DFT results

crystal	symmetry	functional	hole effective mass along a [m_e]	hole effective mass along c [m_e]
C12H22N4O2	Fdd2, #43	r²SCAN+rVV10	2.4	10